## a-Si3N4 surface bearing 4.3 NH2 groups and 4.3 NH groups per nm², reaction MoF6 → MoF5* + F* (opening one of the surface's Si-N bonds), A = 1.16 nm² per cell
HSE06-D3(BJ)//r2SCAN+rVV10 results
remark: r2SCAN+rVV10 missed its lab check on barriers; its edge-sharing tetrahedra may be unusually reactive; one patch of a glass that a learned potential made; the slab has a lower form
surface reaction barrier starting from the adsorbed state: 0.59 eV
transition-state energy referenced to the reactants at infinite separation: -0.56 eV